Computed values

copper niobium oxide CuNbO₃ (space group P1̄); r²SCAN+D3(BJ)-ATM; electron effective mass: 1.49 m₀
barium bismuth niobium oxide Ba₂BiNbO₆ (space group C2/m), Sn substitutional on Bi, 1 of 4 replaced; HSE06 (remark: doubtful: it includes the strain energy of another functional's geometry); ΔE_sub: 0.22 eV
zirconium iron aluminum silicide Zr₃FeAl₃Si₂ (space group P6̄2m), (101̄0)-oriented surface, t_film = 22.8 Å; HISS; calculated band-gap energy: 0.00 eV
Hf-Ti-Zn-Ga compound HfTiZnGa (space group I4̄m2), neutral Zn-on-Ti antisite defect, simulation box of 32 atoms; HSE06; electronic DOS in a window of about ±0.4 eV centered on the Fermi energy: 0.515 states/eV per atom
Mg4ZnSe5 (space group R3m); N12-SX; electron effective mass: 0.20 m₀
Ti5CN4 (space group I4/mmm), neutral N vacancy (site 2 of 2), 50-atom cell; r2SCAN; average outward displacement of the defect's nearest neighbors: 0.096 Å; maximum host-atom displacement: 0.113 Å
AuCu2Zn (space group Pmm2); TASK; electronic DOS in a window of about ±0.2 eV centered on the Fermi energy: 0.247 states/eV per atom; average v_F: 11.06 10⁵ m/s
Pd-Al compound PdAl₂ (space group Fm3̄m); HSE06 (remark: doubtful); electronic DOS in a window of about ±0.4 eV centered on the Fermi energy: 0.285 states/eV per atom
Fe-Ir-Rh compound FeIr₂Rh (space group Pmm2); MACE-MPA-0 (machine-learned potential) (remark: not the ground state); modulus of rigidity (Hill average): 151.7 GPa; VRH Young's modulus: 386.9 GPa; VRH Poisson's ratio: 0.275; polycrystalline longitudinal sound velocity: 5.485 km/s; transverse sound velocity v_t of the polycrystalline aggregate: 3.054 km/s; θ_D from the mean sound velocity: 421.5 K
Sr-Zn-Ga-Sn compound Sr₂Zn₄GaSn₃ (space group P4̄m2); r2SCAN; unit-cell edge length a: 4.513 Å; lattice parameter c: 11.39 Å
SnGe₂Si₃N₈ (space group Imm2); r²SCANh; calculated largest gap near E_F: 3.484 eV; calculated E_LUMO − E_HOMO: 3.484 eV
Nb2IrSi2 (space group P4/mbm); HSE06; electronic DOS in a window of about ±0.2 eV centered on the Fermi energy: 0.653 states/eV per atom
Ti-Ni compound TiNi₅, (010)-oriented film, thickness ~10 Å, Cu replacing the outermost Ni atoms; PBEsol; electronic DOS in a window of about ±0.2 eV centered on the Fermi energy: 0.836 states/eV per atom
Fe-Pt-Pd-Ni compound Fe₅Pt₃PdNi (space group P4mm), (110)-oriented surface, t_film = 3.8 Å; PBEsol; mean NN distance: 2.481 Å; slab thickness d between the centres of the outermost atoms: 1.894 Å; separation of the closest pair of atoms: 2.337 Å
Mo3Ru (space group Pm-3n); r2SCAN; unit-cell edge length a: 4.956 Å
CaZrTi2O7 (space group C2); DSH; calculated largest gap near E_F: 7.123 eV; calculated E_LUMO − E_HOMO: 7.123 eV